{"formula": "Si(111), with one OH on each top Si atom", "case": "ordered monolayer of the silanetriol C12H28O3Si (O-H* + R-Si(OH)3 → O-Si(OH)2R* + H2O, R = dodecyl), 3.91 molecules per nm², 2 per cell", "xc": "optB88-vdW on rev-vdW-DF2 geometries", "remark": "this kind of calculation missed its lab check; such changes were mostly too negative; the silanes aren't cross-linked", "work function shift ΔΦ on coating (vacuum-level step, excluding band bending) [eV]": 0.62}